Simulation summary

1. triclinic Cu2Ti3O7 (P-1): r2SCAN+U shear modulus 47 GPa, Young's modulus 128 GPa